monoclinic Cd2Hg3Zn2Te7 (cadmium mercury zinc telluride) in Cm, #8, V_Zn (q = 0) center (site 1 of 2), 42-atom cell, from the pure elements | HSE06 (remark: doubtful: it includes the strain energy of another functional's geometry) | formation energy: 3.12 eV
VMoPt14 in P4/mmm, neutral V-on-Pt antisite (site 5 of 5), 32-atom cell, from the pure elements | r2SCAN | formation energy: -1.48 eV
monoclinic Sr-Pd-Zn compound SrPd2Zn in C2/m, #12, V_Pd (q = 0) center, 36-atom cell, from the pure elements | HSE06 (remark: doubtful: it includes the strain energy of another functional's geometry) | formation energy: 2.08 eV
CdZn5S4Se2 in Pm, neutral Se-on-S antisite (site 3 of 4), 24-atom cell, from the pure elements | HSE06 (remark: doubtful: it includes the strain energy of another functional's geometry) | formation energy: 0.19 eV
tetragonal Sr2CrTaO6 (strontium chromium tantalum oxide) in I4/m, #87, V_Sr (q = 0) center, 30-atom cell, from the pure elements | HSE06 (remark: not the ground state; doubtful: it includes the strain energy of another functional's geometry) | formation energy: 8.58 eV
La3Zn2Sn2 in Immm, neutral Zn vacancy, 35-atom cell, from the pure elements | r2SCAN | formation energy: 1.28 eV
BaPt3Cu2 in P6/mmm, neutral Cu vacancy, 36-atom cell, from the pure elements | PBEsol | formation energy: 1.02 eV
tetragonal Sr-Zn-Ga compound Sr2Zn3Ga5 in P-4m2, #115, V_Ga (q = 0) center (site 4 of 4), 30-atom cell, from the pure elements | PET-MAD-S 1.6 (machine-learned potential) | formation energy: 1.20 eV
monoclinic In4Se3S in Pm, #6, V_S (q = 0) center, 32-atom cell, from the pure elements | HSE06+D3(BJ) (remark: doubtful: it includes the strain energy of another functional's geometry) | formation energy: 3.03 eV
trigonal Mo-Zn-Al compound Mo2Zn9Al3 in P-3m1, #164, Zn_Mo (q = 0) center, 42-atom cell, from the pure elements | LDA (remark: doubtful: it includes the strain energy of another functional's geometry) | formation energy: 2.42 eV
tetragonal Sr-Pd-In-Sn compound Sr2Pd3InSn4 in P-4m2, #115, Sn_i (q = 0) center, 30-atom cell, from the pure elements | SevenNet-l3i5 (machine-learned potential) | formation energy: 0.69 eV
monoclinic TaNbP2 (tantalum niobium phosphide) in Pc, #7, V_Nb (q = 0) center (site 2 of 2), 32-atom cell, from the pure elements | HSE06 (remark: doubtful: it includes the strain energy of another functional's geometry) | formation energy: 5.36 eV